Computed values

We ran r²SCAN on ZnBeSi2P4 (space group C2) and found that its formation energy is -0.42 eV/atom.